DFT results

crystal, symmetry, case, functional, density of states within about 0.4 eV of the Fermi level [states/eV per atom]
NbRu2Al, Fm-3m, "V substituting for Nb, 1 in 8", DFT (PBEsol), 0.156
YTa₂Ni₉, "R-3m, No. 166", "neutral tantalum-site vacancy, 36-atom cell", DFT (PBEsol), 1.071